Calculated properties

SiHCl<sub>3</sub>* dissociation into SiHCl<sub>2</sub>* and Cl* on Si-terminated TaSi<sub>2</sub>(10-12) with 6.5 preadsorbed I atoms per nm², 1.53 nm² of surface per periodic cell
functional: harmonic transition-state theory on r²SCAN+rVV10//rev-vdW-DF2
remark: the same calculation in rev-vdW-DF2 missed its lab check on clean surfaces' barriers; the surface itself rearranges; the layer rearranges into a higher form than its reference, and a lower one may exist; an adsorbed state may be short-lived; the search may have missed a lower arrangement of the layer
lg(k<sub>rev</sub>/s⁻¹) at 300 °C, site-normalised, unit coverages: -6.4

amorphous Ga-Zn-O with Ga:Zn = 5:1, Ga atom (bonded to 4 O; 3.38 Å from the defect) at interstitial H (charge +1; as a hydroxyl; nearest metals Ga at 2.3 Å, Ga at 2.3 Å, Ga at 2.5 Å, Ga at 3.3 Å and Ga at 3.3 Å)
functional: DFT (r2SCAN)
remark: not checked against measurements; a learned potential made the glass; without the cell's charged background, about 0.2 eV higher per unit of positive charge; with the core hole its sign may differ
initial-state gallium 1s core-electron binding energy minus its mean value in the film without defects: 0.43 eV
defect-induced initial-state shift in the Ga 1s binding energy of the same atom: 0.08 eV

unpassivated clean InP(110) surface, neutral Be atom on In's site, cell cross-section 1.47 nm² parallel to the surface
functional: HSE06-D3(BJ)//r²SCAN+rVV10
remark: r2SCAN+rVV10 missed its lab check; its electronic state is in doubt; may include the trapping of the dopant's carrier
surface segregation energy referenced to layer 6, negative if favored: -0.40 eV
6th-to-2nd-layer segregation energy, negative when segregation is favoured: -0.41 eV
6th-to-3rd-layer segregation energy, negative when segregation is favoured: -0.07 eV
segregation energy from the sixth to the fourth atomic layer, negative if favourable: -0.04 eV

Si dangling bond (three C back bonds) near the interface of SiO<sub>2</sub> with the polar faces of 4H-SiC, 0.8 Å into the 4H-SiC from interface 1, the Si face, (0001), of 4H-SiC against SiO2, total charge 0, reaction: Si-H + H′2 → Si-H′ + HH′
functional: hybrid DFT (HSE06)
remark: one path at one site in one model; an end point may not be fully relaxed; this method missed its lab check
saddle-point energy measured from the neutral passivated site and a gas-phase H<sub>2</sub> molecule at infinite separation: 2.90 eV

amorphous In-Ga-O with In:Ga = 3:1, O atom (bonded to 4 In; 3.59 Å from the defect) at an O vacancy (charge +2; the missing O was bonded to 3 In and 1 Ga; nearest metals Ga at 2.0 Å, In at 2.3 Å, In at 2.7 Å, In at 2.8 Å and In at 3.1 Å)
functional: DFT (r2SCAN)
remark: not checked against measurements; a learned potential made the glass; without the cell's charged background, about 0.2 eV higher per unit of positive charge; with the core hole its sign may differ
initial-state oxygen 1s core-electron binding energy minus its mean value in the film without defects: 0.81 eV
defect-induced initial-state shift in the O 1s binding energy of the same atom: 0.29 eV

rutile tin dioxide in P4<sub>2</sub>/mnm, migration of the palladium interstitial, path: the lowest for long-range travel along one line, charge +2
functional: DFT (r2SCAN)
remark: not checked against measurements
lowest eigenvalue of the saddle-point elastic dipole tensor relative to the orientation-averaged ground state (positive for lattice expansion): -2.5 eV
intermediate principal component of the activation elastic dipole, saddle point minus orientation-averaged ground state (positive if it expands the crystal): 0.3 eV
ΔP<sub>max</sub>, largest principal elastic dipole of the transition state after subtracting the orientation-averaged ground-state dipole (positive for dilatation of the crystal): 0.3 eV

amorphous In-Ga-Zn oxide (In:Ga:Zn = 1:4:1), In atom (bonded to 6 O; 3.96 Å from the defect) at an O vacancy (charge 0; the missing O was bonded to 2 Ga; nearest metals Ga at 1.7 Å, Ga at 1.7 Å, Zn at 2.7 Å, Ga at 2.9 Å and Zn at 3.1 Å)
functional: DFT (r2SCAN)
remark: such values missed their lab check, which had only other elements; a learned potential made the glass
QCC C_Q for In-115: 256 MHz
asymmetry parameter of the nuclear quadrupole interaction: 0.66

SiC (silicon carbide) in P6<sub>3</sub>mc, C PKA, 4H polytype, single trajectory of a 97.2 eV PKA on one of the inequivalent sites, coordinated by 4 Si, 192-atom supercell at 0 K, recoil direction about 3° from [000-1] and 3° from the direction to a bonded neighbor, impact parameter 0.1 Å with the Si atom 1.9 Å ahead
functional: r²SCAN molecular dynamics
recoil atom kinetic energy after 2.29 fs: 64.96 eV
recoil atom kinetic energy after 3.22 fs: 23.42 eV
recoil atom kinetic energy after 4.92 fs: 6.15 eV
recoil atom kinetic energy after 7.53 fs: 21.47 eV
recoil atom kinetic energy after 10.69 fs: 23.07 eV
recoil atom kinetic energy after 15.9 fs: 18.51 eV